Calculated properties

| Compound | Symmetry | Case | Functional | Remark | Result |
|---|---|---|---|---|---|
| Sr2Ni2SnSi3 | #8 | +0.75% [100] uniaxial strain | r2SCAN meta-GGA | - | near-Fermi-level density of states (DOS, window half-width ≈ 0.4 eV) 0.422 states/eV per atom; strain energy 0.351 meV atom⁻¹; uniaxial stress σ (positive in tension) 0.730 GPa |
| SrPtGa6 | P4/mmm | - | r2SCAN meta-GGA | - | calculated energy gap 0.00 eV |
| Ca2Y3LuO8 | #8 | - | r2SCAN meta-GGA | - | cell length a 10.94 angstrom; cell parameter along the b axis 3.286 angstrom; unit-cell parameter c 10.86 angstrom; theoretical density 5.525 g/cm³; mean nearest-neighbor separation 2.240 angstrom; lattice angle β of the conventional cell 90.20 ° |
| Cu9ZnGa2 | #123 | - | PET-OMat-S (machine-learned potential) | - | Voigt–Reuss–Hill shear modulus 41.05 GPa; VRH Young's modulus 110.4 GPa; c11 142.9 GPa; c12 106.5 GPa; c13 106.9 GPa; c33 143.0 GPa |
| EuCa6 | #148 | - | HSE06 hybrid DFT | - | net spin moment 1.20 μ_B/atom |
| Sc3Ir2Cd3 | P-62m | - | MACE-MPA-0 (machine-learned potential) | - | c44 35.00 GPa; νH 0.319; aggregate compressional wave velocity VP 3.968 km/s; speed of sound (shear waves, polycrystal) 2.044 km/s; Debye temperature from elastic constants 252.9 K |
| rutile MoO2 | P42/mnm | +1.5% biaxial strain in the (110) plane, other dimensions held | HSE06 hybrid DFT | - | near-Fermi-level density of states (DOS, window half-width ≈ 0.2 eV) 0.081 states/eV per atom; spin polarization ratio near the Fermi energy 100 %; maximum spin magnetic moment on a single atom 1.433 μ_B |
| Nb5Cr | #65 | (001) plane strained biaxially by -2% | DFT (PBEsol) | - | average volume per atom 16.1 Å3/atom |
| InAl3B2N6 | P3m1 | at 10 GPa | DFT (PBEsol) | - | average volume per atom 9.3 Å3/atom |
| AuHgGa2 | #63 | - | r2SCAN+SOC | - | near-Fermi-level density of states (DOS, window half-width ≈ 0.2 eV) 0.333 states/eV per atom |
| CoNiV2Sb4 | #164 | (0001) plane strained biaxially by +0.75% | r2SCAN meta-GGA | - | relative change in the (0001) interplanar spacing -0.747 % |
| NbW2B6 | #166 | - | HSE06 hybrid DFT | - | calculated energy gap 0.00 eV |
| BaCa3Zn2N2As2 | Pm | - | TASK | - | calculated energy gap 1.59 eV |
| LaCoGa6 | #123 | - | HSE03 | without LO-TO splitting | ω_max(Γ) 260 cm-1 |
| CO2 | #60 | - | HLE17 | - | electron effective mass 0.84 mₑ |
| ordered Ga0.8Al0.2As | #82 | (001) plane strained biaxially by +1% | DFT (PBEsol) | - | average volume per atom 23.2 Å3/atom |